DFT results

1. Ba6Mg20In3 [No. 166]: DFT-r2SCAN net spin moment 0.03 μB per atom
2. Pb2Sb3O9Br [No. 147]: HSE06+D3 net spin moment 0.00 μB per atom
3. Ce7Y2Pt2Pa2O24 [No. 44]: DFT-r2SCAN net spin moment 0.00 μB per atom
4. Ra5Ag10HfGe4S20 [No. 23]: DFT-r2SCAN net spin moment 0.00 μB per atom
5. TmAgSe2 [Pnma]: DFT-r2SCAN (remark: 4f moments left out) net spin moment 0.00 μB per atom
6. Ag2Cd3Br8 [No. 166]: r²SCAN+rVV10 net spin moment 0.00 μB per atom
7. Mg5Pd4Sb4 [No. 215]: DFT-r2SCAN net spin moment 0.00 μB per atom
8. ordered Ti3In0.5Ga0.5 [No. 200]: DFT-PBEsol net spin moment 0.00 μB per atom